r²SCAN+rVV10 gives trigonal KBiMgBr₆ (space group No. 149) a ΔE_hull of 21 meV atom⁻¹, a cohesive energy of 2.95 eV per atom, a volumetric mass density of 4.09 g/cm3 and an energy of formation including the spin-orbit interaction of -1.329 eV per atom. r²SCAN predicts that orthorhombic LiCdPO₄ (space group No. 33) has an average Bader volume of Li of 3.2 Å^3, an average Bader volume of Cd of 14.7 Å^3, an average Bader volume of P of 2.8 Å^3 and an average Bader volume of O of 15.1 Å^3.